Crystal  Space group  System  Theory  Ionization energy [eV]  lab value
(111) beta-SnS surface  Cmcm  SnS termination above SnS, from the bulk band edges  r²SCAN+rVV10  4.47  SnS (Pnma): ionisation energy 4.71 eV (single crystal, 300 K, XPS)
(0001) Pb$_2$O$_3$ surface  R$\bar{3}$  Pb termination above 3 O, from the bulk band edges  HSE06 hybrid DFT  5.45  -
(11$\bar{2}$0) Al$_4$CdP$_4$Se surface  R3m  Al4CdP4Se termination above Al4CdP4Se, from the bulk band edges  HSE06 hybrid DFT  6.02  -
(001) Tl$_2$Te$_3$ surface  C2/c  half a plane of Te termination above Te and Tl, from the bulk band edges  HSE06 hybrid DFT  4.92  -